DFT results

compound, symmetry, system, theory, result, experiment
Cu5Ge, "C2/m, no. 12", -, DFT-r2SCAN, lattice parameter a 8.097 Å; lattice constant b 3.686 Å; cell parameter along the c axis 5.123 Å; mass per unit volume 8.981 g/cm3; nearest-neighbor distance averaged over all atoms 2.518 Å; β (conventional cell) 109.3 degrees, -
PtSe2Br2, "C2/m, no. 12", -, HSE06+D3, lattice parameter a 14.59 Å; lattice constant b 3.776 Å; cell parameter along the c axis 4.626 Å; mass per unit volume 6.773 g/cm3; nearest-neighbor distance averaged over all atoms 2.428 Å; β (conventional cell) 99.40 degrees, -
β-molybdenum digermanide, -, -, DFT-r2SCAN, lattice parameter a 3.319 Å; cell parameter along the c axis 8.190 Å; mass per unit volume 8.877 g/cm3; nearest-neighbor distance averaged over all atoms 2.663 Å; minimum atomic pair distance r_min 2.648 Å, "a = 3.313, c = 8.195 Å (β, X-ray diffraction), density = 8.91 g/cm³ (β, MoSi2 type, X-ray)"
NiAgAl3, "I4mm, no. 107", -, DFT-r2SCAN, lattice parameter a 2.792 Å; cell parameter along the c axis 18.62 Å, -
HfSn2Se6, -, two-dimensional (2D) nanosheet, DFT-r2SCAN, lattice parameter a 6.634 Å; vertical height h between the lowest and highest atoms 3.132 Å, -
PdS (palladium(II) sulfide), "P4_2/mmc, no. 131", -, DFT-r2SCAN, lattice parameter a 3.498 Å; cell parameter along the c axis 6.165 Å, -
Mn4ZnN3, P63/mmc, "O substituting for N (site 1 of 2), 16.7% O", DFT-r2SCAN, "lattice parameter a 2.954 Å; cell parameter along the c axis 22.93 Å; doped-site bond distance d_avg, averaged over the 6 nearest neighbours 2.168 Å; lattice volume change on a per-atom basis 1.449 %", -
Au (gold), "I4/mmm, no. 139", "point defect Cd_Au, 1 in 36", DFT-r2SCAN, "lattice parameter a 2.912 Å; cell parameter along the c axis 4.148 Å; doped-site bond distance d_avg, averaged over the 12 nearest neighbours 2.923 Å; lattice volume change on a per-atom basis 0.292 %", -